Simulation summary

Task: estimate the r²SCAN result for La4SiTe3 (space group I4/mmm).
Answer: plasma energy ħω_p (r2SCAN) 3.52 eV, r2SCAN square-wire resistivity ρ (w = 8 nm, T = 300 K) 44.9 uOhm cm, phonon-limited resistivity at 77 K from the Ziman formula (r2SCAN) 5.46 uOhm cm, temperature coefficient of the phonon-limited resistivity at room temperature 0.35 % per K, r2SCAN Drude scattering time τ at room temperature 13.4 fs and ratio of the largest to the smallest principal resistivity calculated with r2SCAN 1.41

Q: What does r2SCAN+rVV10 give for tetragonal SrNa₂SbH (space group I4/mcm, #140)?
A: The electron effective mass is 0.43 m_e.